{"compound": "amorphous Si3N4 surface bearing 4.3 F nm⁻² and 4.3 NH nm⁻²", "system": "C atom (bonded to 2 H, O and C) of intact adsorbed EtOH, coverage 0.86 × 10¹⁴ cm⁻²", "method": "PBEsol ΔSCF on r2SCAN+rVV10 geometries", "remark": "its lab check passed, but had no case like this; one small patch, and a learned potential made the glass; the surface is metastable, as it has a lower form", "core-level C 1s binding energy (from the vacuum level of the adsorbate-free surface, calibrated to one measured line) [eV]": 292.13}
{"compound": "bare β-Ga2O3 (010) surface", "system": "C atom (in C2H6Ga; bonded to 3 H and Ga; C-Ga 1.94 Å) of reacted GaMe3 (split into C2H6Ga (on O) and CH3 (on Ga)), coverage 0.73 × 10¹⁴ cm⁻²", "method": "r2SCAN ΔSCF on r2SCAN+rVV10 geometries", "remark": "its lab check passed, but had no case like this; the surface is metastable, as it has a lower form; other products may be lower", "core-level C 1s binding energy (from the vacuum level of the adsorbate-free surface, calibrated to one measured line) [eV]": 289.32}
{"compound": "clean monoclinic HfO2(001) slab", "system": "C atom (bonded to 3 H and C; one of 2 alike) of intact adsorbed AlMe2(OiPr), coverage 0.95 × 10¹⁴ cm⁻²", "method": "HSE06 ΔSCF on r2SCAN+rVV10 geometries", "remark": "its lab check passed, but had no case like this; the surface is metastable, as it has a lower form; at best metastable, as a reacted form is lower; a bond of the surface opens", "core-level C 1s binding energy (from the vacuum level of the adsorbate-free surface, calibrated to one measured line) [eV]": 290.12}
{"compound": "non-crystalline SiO2 carrying 4.1 OH per nm² of surface", "system": "C atom (in C3H9OSi; bonded to 3 H and C) of the adsorbed product of the step O-H* + SiHMe(OEt)2 → O-SiHMe(OEt)* + EtOH, coverage 0.69 × 10¹⁴ cm⁻²", "method": "PBEsol ΔSCF on r2SCAN+rVV10 geometries", "remark": "its lab check passed, but had no case like this; one small patch, and a learned potential made the glass; the surface is metastable, as it has a lower form; the product may have lower forms", "core-level C 1s binding energy (from the vacuum level of the adsorbate-free surface, calibrated to one measured line) [eV]": 290.42}
{"compound": "pristine Cu(100)", "system": "C atom (in C2H6Al; bonded to 3 H and Al) of the adsorbed product of the step AlMe3 → AlMe2* + Me*, coverage 0.99 × 10¹⁴ cm⁻²", "method": "r2SCAN ΔSCF on r2SCAN+rVV10 geometries", "remark": "its lab check passed, but had no case like this; the product may have lower forms", "core-level C 1s binding energy (from the Fermi level, calibrated to one measured line) [eV]": 283.28}
{"compound": "hydroxylated α-Al2O3(0001) (15.3 bridging OH/nm²)", "system": "C atom (in a molecule with no bond to the surface; bonded to 3 H and C; one of 12 alike) of intact adsorbed Hf(OtBu)4, coverage 0.73 × 10¹⁴ cm⁻²", "method": "PBEsol ΔSCF on r2SCAN+rVV10 geometries", "remark": "its lab check passed, but had no case like this", "core-level C 1s binding energy (from the vacuum level of the adsorbate-free surface, calibrated to one measured line) [eV]": 289.21}
{"compound": "bare Rh(111)", "system": "C atom (in CH3; bonded to 3 H, and to 3 Rh of the surface; one of 2 alike) of the adsorbed product of the step AlMe2* → AlMe* + Me* (earlier: AlMe3 monomer dissociates at its bond to Me), coverage 1.01 per nm²", "method": "PBEsol ΔSCF on r2SCAN+rVV10 geometries", "remark": "its lab check passed, but had no case like this; the product may have lower forms", "core-level C 1s binding energy (from the Fermi level, calibrated to one measured line) [eV]": 284.17}
{"compound": "OH-terminated m-ZrO2(-111) (4.5 bridging OH nm⁻²)", "system": "C atom (bonded to 3 H and C; C-C 1.52 Å) of intact adsorbed GaEt3, coverage 0.75 × 10¹⁴ cm⁻²", "method": "HSE06 ΔSCF on r2SCAN+rVV10 geometries", "remark": "its lab check passed, but had no case like this; a bond of the surface opens", "core-level C 1s binding energy (from the vacuum level of the adsorbate-free surface, calibrated to one measured line) [eV]": 289.40}
{"compound": "pristine Pt(111)", "system": "C atom (in C2H6N; bonded to 3 H and N; one of 2 alike) of the adsorbed product of the step Hf(NMe2)4 → Hf(NMe2)3* + NMe2*, coverage 0.94 × 10¹⁴ cm⁻²", "method": "RPBE ΔSCF on r2SCAN+rVV10 geometries", "remark": "its lab check passed, but had no case like this; the program warned about the relaxation's electronic state; the product may have lower forms", "core-level C 1s binding energy (from the Fermi level, calibrated to one measured line) [eV]": 284.85}
{"compound": "bare Au(111)", "system": "C atom (in C2H6N; bonded to 3 H and N; one of 2 alike) of the adsorbed product of the step SiMe3(NMe2) → SiMe3* + NMe2*, coverage 0.86 per nm²", "method": "PBEsol ΔSCF on r2SCAN+rVV10 geometries", "remark": "its lab check passed, but had no case like this; the real surface's full reconstruction is left out; the product may have lower forms", "core-level C 1s binding energy (from the Fermi level, calibrated to one measured line) [eV]": 284.67}
{"compound": "bare GaN (10-10) substrate", "system": "C atom (in C4H10AlO; bonded to 3 H and Al) of reacted AlMe2(OiPr) (split into C4H10AlO (on Ga and N) and CH3 (on Ga)), coverage 1.01 × 10¹⁴ cm⁻²", "method": "HSE06 ΔSCF on r2SCAN+rVV10 geometries", "remark": "its lab check passed, but had no case like this; other products may be lower", "core-level C 1s binding energy (from the vacuum level of the adsorbate-free surface, calibrated to one measured line) [eV]": 288.77}
{"compound": "(001)-oriented anatase TiO2 after surface hydroxylation (4.7 × 10¹⁴ terminal OH groups/cm²)", "system": "C atom (bonded to 2 H, O and C) of intact adsorbed BuOH, coverage 0.78 × 10¹⁴ cm⁻²", "method": "PBEsol ΔSCF on r2SCAN+rVV10 geometries", "remark": "the real surface's full reconstruction is left out", "core-level C 1s binding energy (from the vacuum level of the adsorbate-free surface, calibrated to one measured line) [eV]": 292.01}
{"compound": "pristine Ir(111)", "system": "C atom (in C5H4; bonded to 2 C, and to 2 Ir of the surface) of the adsorbed product of the step C5H5* → C5H4* + H* (earlier: Cp is adsorbed alone), coverage 0.98 × 10¹⁴ cm⁻²", "method": "PBEsol ΔSCF on r2SCAN+rVV10 geometries", "remark": "its lab check passed, but had no case like this; the product may have lower forms", "core-level C 1s binding energy (from the Fermi level, calibrated to one measured line) [eV]": 284.31}
{"compound": "wurtzite ZnO(10-10) bearing 11.9 F per nm² after fluorination", "system": "C atom (bonded to 2 H, C and S) of intact adsorbed EtSH, coverage 0.75 × 10¹⁴ cm⁻²", "method": "PBEsol ΔSCF on r2SCAN+rVV10 geometries", "remark": "its lab check passed, but had no case like this; the surface is metastable, as it has a lower form; a bond of the surface opens", "core-level C 1s binding energy (from the vacuum level of the adsorbate-free surface, calibrated to one measured line) [eV]": 292.22}